Task: estimate the LAK on r²SCAN geometries result for an O atom (bonded to 2 In and 2 Zn at 1.98 to 2.20 Å) in a-InGaZnO (In:Ga:Zn = 5:1:3) (defect-free, quenched sample 1) (remark: such values missed their lab check; a learned potential made the glass).
Answer: ¹⁷O quadrupole coupling C_Q (eQV_zz/h) 2.28 MHz

Q: What does GGA-PBEsol give for Si substituting for Al at the Σ3 (111)[11̄0] symmetric tilt grain boundary in IrAl with the CsCl structure (one solute atom per 0.62 nm²) (remark: not checked against measurements; the fracture surfaces are metastable)?
A: The Rice-Wang change in work of separation per solute atom, solute at its most stable site on either fracture surface (negative if embrittling) is -0.62 eV.

Q: What does r²SCAN ΔSCF on r²SCAN+rVV10 geometries give for a C atom (in C12H30HfN3; bonded to 3 H and C; one of 6 alike) of the adsorbed product of the step O-H* + Hf(NEt2)4 → O-Hf(NEt2)3* + HNEt2 on α-cristobalite SiO₂(101) with 4.9 Q³ silanols/nm² (coverage 0.61 per nm²) (remark: its lab check passed, but had no case like this; the product may have lower forms)?
A: The binding energy Eb of the carbon 1s level with respect to the vacuum level of the surface without adsorbates (calibrated to one measured line) is 289.82 eV.

Q: What does r²SCAN + a wind-force scattering model give for the jump of one host Pt atom into a neighboring Pt vacancy in Pt2Si in I4/mmm (2.79 Å jump with fractional vector -0.5, 0.5, 0) (remark: this method missed its lab check; the scattering model may not suit this case; its sign is often wrong in transition metals; the jump passes through an intermediate minimum)?
A: The wind effective charge–resistivity product K for current along the hop direction (negative if the atom is pushed with the electrons) is -120 uOhm cm.

Q: What does LAK + Boltzmann transport with a constant relaxation time give for Ca2Pd3Ge in R-3m (r2SCAN structure) (remark: the same calculation in r2SCAN missed its lab check on Hall coefficients for a constant mean free path; a component's sign depends on the scattering that is assumed)?
A: The ordinary low-field Hall coefficient RH for B ∥ a at 295 K (negative for electrons) is -1.78 ×10⁻¹⁰ m³/C, the low-field ordinary Hall coeff. (295 K, B ∥ c, n-type negative) is -1.09 ×10⁻¹⁰ m³/C and the low-field ordinary Hall constant at 295 K, averaged over field directions (positive if hole-like) is -1.55 ×10⁻¹⁰ m³/C.

Q: What does ωB97M(2)//PBE0-D3(BJ) give for the gas-phase reaction AsH2(NMe2) → AsH2 + NMe2 (remark: not checked against measurements)?
A: The BDE_298 is 234.6 kJ/mol.

Q: What does ωB97M-V//PBE0-D3(BJ) give for the gas-phase reaction TaF4(NEt2) → TaF4(NHEt) + C2H4 (remark: not checked against measurements)?
A: The one-step activation enthalpy at 298 K is 290.4 kJ/mol, the Gibbs free energy of activation at 298 K and 1 bar (one step) is 287 kJ/mol, the Gibbs free energy of activation at 500 K and 1 bar (one step) is 284 kJ/mol and the Gibbs free energy of activation at 700 K and 1 bar (one step) is 281 kJ/mol.

Q: What does ωB97M-V//ωB97X-D3(BJ) give for the gas-phase dissociation NiF⁺ → Ni + F⁺ (remark: not checked against measurements)?
A: The reaction energy for dissociation at 0 K is 12.69 eV.

Task: estimate the r2SCAN meta-GGA result for amorphous-phase W₆₄B₂₀N₁₆ (without spin, neighbours within 0.45 Å of the summed covalent radii) (remark: a learned potential made the glass).
Answer: mean B–B separation of neighbouring atoms 1.80 Å, average B–N bond length 1.49 Å, average B–W bond length 2.38 Å, average N–W bond length 2.10 Å and mean W–W separation of neighbouring atoms 2.98 Å

Q: What does B3LYP-D4/C-PCM give for the aqueous cleavage of the Si-O bond of Si(OH)3-OSiH3 (a cluster model of SiO2) by NH2O⁻ (3 further explicit waters, etchant at 1 mol/L, associative path) (remark: this method missed its lab check)?
A: The Gibbs energy change at 25 °C on going from the structure at the foot of the ωB97M-V barrier to the one at its top is 79.4 kJ/mol.

Q: What does r2SCAN meta-GGA give for substitutional N at the O site in a-InGaZnO with In:Ga:Zn = 2:1:1 (at an O site originally bonded to Zn at 1.98 Å, In at 2.07 Å, In at 2.15 Å, In at 2.28 Å, Fermi level at the conduction band minimum, against ½N2 and ½O2) (remark: a learned potential made the glass; not checked against measurements, and a related check on crystals missed; one site in one model)?
A: The ΔEf (charge +1) is 5.08 eV and the ΔEf (charge -1) is 4.27 eV.

Q: What does PBE0-D3(BJ)//ωB97X-D3(BJ) give for the gas-phase dissociative electron attachment e⁻ + WS2 → WS⁻ + S (remark: not checked against measurements; a ground state's spin is unsure)?
A: The thermodynamic threshold (T = 0 K) is 3.75 eV.

Q: What does r2SCAN meta-GGA give for Al-doped polar orthorhombic (Pca2_1) HfO₂ with Al on 6.25% of cation sites, compensating vacancies on 1.56% and uncompensated vacancies on 1.56% of the O sites (stress-free, one quasi-random Hf30Al2O62 cell, lowest unconstrained path found for polarization reversal in 32 formula units) (remark: not checked against measurements; the saddle is unconfirmed; a path that begins at a vacancy wasn't tried)?
A: The ferroelectric switching barrier is 59.6 meV per formula unit.

Task: estimate the r²SCAN+rVV10//rev-vdW-DF2 result for the bond scission of adsorbed CCCCC that gives CCC* and C2* on the Si-terminated (110) surface of Mo₃Si (remark: not checked against measurements).
Answer: ΔE_rxn (species adsorbed separately) 0.58 eV

Q: What does rev-vdW-DF2 give for the reaction Ru(CO)* → Ru* + CO* on Ru/Si-terminated CsCl-type RuSi(110) (remark: this method puts whole depositions too far uphill)?
A: The ΔE_rxn (species adsorbed separately) is 0.25 eV.

Q: What does r²SCAN+rVV10 on rev-vdW-DF2 geometries give for an ordered monolayer of the thiol C12H10S (R-SH → RS* + ½ H2, R = biphenyl-4-yl) on (110) face of bare molybdenum (remark: not checked against measurements; a small difference, which magnifies errors)?
A: The differential reaction energy per molecule from 3.58 to 4.09 molecules/nm² (negative = favorable) is -2.7 eV and the differential reaction energy per molecule from 4.09 to 4.77 molecules/nm² (negative = favorable) is -3.8 eV.

Task: estimate the transition-state theory on rev-vdW-DF2//r²SCAN+rVV10 result for H2 adsorbed on bare iridium(111) (1.02 nm² cell, gas at 10 Pa) (remark: this method missed its lab check on desorption).
Answer: log10 of the equilibrium fractional coverage by the intact molecule at 250 °C, ignoring reactions -6.3

Task: estimate the ωB97M-V//ωB97X-D3(BJ) result for gaseous SiF3(NMe2) (name: (dimethylamino)trifluorosilane).
Answer: N 2p weight in the hole orbital created by vertical ionization 68 %, H 1s weight in the hole orbital created by vertical ionization 18 %, C 2p weight in the hole orbital created by vertical ionization 5 % and root-mean-square (RMS) radius of the orbital from which the electron is removed in vertical ionization 1.5 Å

Task: estimate the harmonic transition-state theory on rev-vdW-DF2 result for the reaction MoH2Cp2* → MoH2(Cp)* + (Cp)* on Si-terminated tetragonal MoSi2(112) (remark: this method missed its lab check on barriers; the surface itself rearranges; DFT didn't follow the whole path).
Answer: log10 of the reverse rate constant in s⁻¹ at 300 °C, per site at unit coverages -8.5

Q: What does r²SCAN+rVV10 give for tetragonal P42/nmc ZrO₂ (clamped to the polar phase's (101) plane at -3% biaxial strain, in its own lowest orientation)?
A: The effective number of nearest neighbors of Zr is 6.6, the average bond length of Zr is 2.133 Å, the effective number of nearest neighbors of O is 3.3 and the average bond length of O is 2.133 Å.

Q: What does rev-vdW-DF2 give for RhH(PF₃)₄* → RhH(PF₃)₃* + PF₃* on Si-terminated RhSi(011) (MnP-type, b < a < c)?
A: The breaking Rh-P bond distance at the TS is 2.61 Å, the magnitude of the imaginary vibrational wavenumber at the saddle point, slab kept rigid is 88 cm^-1, the Bader charge on the adsorbate in the transition state (net) is 0.03 e and the zero-point energy correction to the forward activation energy is 0.02 eV.

Q: What does LAK on r²SCAN geometries give for a Ga atom (bonded to 6 O; 3.63 Å from the defect) at an O vacancy holding one H (charge +1; as H on metal; the missing O was bonded to 2 In and 1 Ga; nearest metals In at 2.0 Å, In at 2.1 Å, Ga at 2.8 Å, In at 3.1 Å and Ga at 3.2 Å) in amorphous In-Ga-O with In:Ga = 2:1 (remark: such values missed their lab check; a learned potential made the glass; includes a lasting rearrangement of the glass)?
A: The C_Q (e²qQ/h) of ⁷¹Ga is 24.3 MHz.

Q: What does GGA-PBEsol give for antipolar Pbca-Hf₀.₅Zr₀.₅O₂ with 6.25% of the host cations replaced by silicon (stress-free, one quasi-random Hf15Zr15Si2O64 cell) (remark: not checked against measurements)?
A: The theoretical band gap Eg (counting any defect levels) is 3.6 eV.

Q: What does RPBE + Boltzmann transport give for LuSi in Cmcm (remark: the same calculation in r2SCAN missed its lab check)?
A: The ρph along the a axis at 673 K is 132 uOhm cm, the b-axis phonon-limited resistivity at 673 K is 81.2 uOhm cm, the ρph along the c axis at 673 K is 24.1 uOhm cm and the average electrical resistivity over crystal directions at 673 K, phonon scattering only is 48.9 uOhm cm.

Q: What does r²SCAN+rVV10 give for the short-circuited WN/wz-Ga₀.₆₇Sc₀.₃₃N/WN heterostructure (N-terminated electrodes, all layers (0001)-oriented) (8 cation planes thick, ordered alloy with zigzag chains of the rarer cation, NiAs-type WN strained to fit the film, abrupt single-domain model, at the interface that the polarization points toward) (remark: not checked against measurements; an electrode reconstructed)?
A: The density of atomic contacts across the interface between film-side Ga and electrode-side N is 3.5 per nm², the shortest contact distance between film Ga and electrode N atoms is 2.00 Å, the average contact length d_avg from gallium in the film to nitrogen in the electrode is 2.00 Å, the density of atomic contacts across the interface between film-side Sc and electrode-side N is 10.6 per nm², the shortest contact distance between film Sc and electrode N atoms is 2.35 Å and the average contact length d_avg from scandium in the film to nitrogen in the electrode is 2.36 Å.

Task: estimate the LC-ωPBE-D3(BJ)/SMD//B3LYP-D4 result for the aqueous cleavage of the Zr-O bond of ZrF3-OZr(OH)3 (a cluster model of ZrO2) by HF2⁻ (3 further explicit waters, etchant at 1 mol/L, a path on which the metal first binds the new group) (remark: this method missed its lab check; the metal has fewer neighbors than in many solids, so may react far more easily than its film; the metal may hold too few waters; ωB97M-V's barriers on metals are below measured ones; forms with a further bridge, which can be much lower, were left out).
Answer: Gibbs free energy barrier at 25 °C (largest rise from the reactants or any preceding minimum) 51.5 kJ/mol and log10(k_Eyring/s⁻¹) per bond at 25 °C with 1 mol/L etchant 3.8

Q: What does HSE06 on r²SCAN geometries give for an O atom (neighbours Ga at 1.91 Å (which has 3 O), Zn at 2.09 Å (3 O), In at 2.17 Å (5 O), In at 2.44 Å (6 O); 2.62 Å from the defect) at an O vacancy holding one H (charge 0; as H on metal; the missing O was bonded to 2 Ga and 1 Zn; nearest metals Zn at 1.7 Å, Ga at 1.7 Å, Ga at 2.7 Å, Ga at 3.6 Å and In at 3.8 Å) in amorphous InGaZnO₄ with a low mass density of 4.75 g cm⁻³ (remark: not checked against measurements; a learned potential made the glass; it may ionize in a larger cell; this form is never the stable one in HSE06)?
A: The A_iso(¹⁷O) is -95.0 MHz, the principal ¹⁷O hyperfine coupling constant of smallest magnitude is -83.0 MHz, the principal ¹⁷O HFCC (middle in magnitude) is -83.0 MHz and the largest-magnitude principal value of the ¹⁷O hyperfine tensor is -120 MHz.

Task: estimate the HSE06 hybrid DFT result for a substitutional tin atom complexed with a silicon self-interstitial in Si (charge +1, spin 1/2, about Cs symmetry, nucleus: Si with 4 Si at 2.35 to 2.38 Å, 3.06 Å from the atom with the most spin, mean of 2 alike) (remark: this charge is never the stable one).
Answer: spin-up minus spin-down electron count in the atom's Voronoi cell 0.021 electrons, atomic s spin population ρs (PAW sphere) 0.002 electrons, atomic p spin population ρp (PAW sphere) 0.002 electrons and d-projected spin magnetization within the atom's PAW sphere 0.002 electrons

Q: What does r²SCAN+rVV10 give for isolated Pd atom on substrate-free 1H-WSe₂ single layer with a same-side Se vacancy pair on nearest-neighbour sites of the upper face (remark: this method missed its lab check)?
A: The E_ads at the most favorable site, referenced to the isolated atom, positive for binding is 4.70 eV, the ΔETS for atom permeation, referenced to the gas-phase atom is -0.22 eV, the most favourable site energy per Pd atom relative to bulk Pd is -0.26 eV, the transition-state energy of through-layer migration, bulk palladium as reference is 4.22 eV, the energy of the lowest-energy site referenced to the adatom on the pristine sheet is -2.44 eV and the energy relative to an adatom on the pristine sheet at the transition state for passing through is 2.04 eV.

Q: What does GGA-PBEsol give for Ni-Al divacancy in Ni₅Al₃ in Cmmm, no. 65 (with the a axis shorter than b) (remark: the same calculation in r2SCAN missed its lab check on diffusion in compounds; a lower path may exist)?
A: The migration barrier along the a axis is 1.60 eV, the total activation enthalpy of diffusion along [100], ΔHf + ΔHm, at stoichiometry and 300 °C is 4.10 eV, the activation energy for a-axis migration, measured from the lowest-lying metastable configuration on the path is 1.38 eV, the activation energy for migration along [010] is 1.40 eV, the E_f + Em for diffusion along [010], stoichiometric crystal at 300 °C is 3.91 eV and the activation energy for b-axis migration, measured from the lowest-lying metastable configuration on the path is 1.18 eV.

Task: estimate the r²SCAN+rVV10 result for the reaction O-H* + SiMe3(NMe2) → O-SiMe3* + HNMe2 (first ligand exchange) on hydroxylated bixbyite Y₂O₃(111) with 3.1 bridging OH/nm² (1.94 nm² cell).
Answer: ΔE_ZPE of the intrinsic activation barrier (adsorbed state → TS) -0.02 eV, ΔZPE of the transition state relative to the separated reactants 0.00 eV, zero-point vibrational energy (ZPVE) correction to the adsorption energy of the reactant before it reacts 0.02 eV and zero-point energy correction to the reaction energy from the separated reactants to the separated products 0.06 eV

Task: estimate the HSE06 ΔSCF on r²SCAN+rVV10 geometries result for a surface Hf atom (bonded to 5 O and N, and to O of the adsorbate; 1.2 Å below the adsorbate-free surface's top heavy atom) beside the adsorbed product of the step N-H* + MoO2Cl2 → N-MoO2Cl* + HCl on aminated monoclinic HfO2(001), with 3.8 bridging NH2 and 3.8 bridging OH per nm² (coverage 0.95 per nm²) (remark: its lab check passed, but had no case like this; the surface is metastable, as it has a lower form; its calibration, in a metal, may not carry over; the product may have lower forms; less sure for a transition metal in a compound).
Answer: binding energy Eb of the hafnium 4f7/2 level with respect to the vacuum level of the surface without adsorbates (calibrated to one measured line) 20.47 eV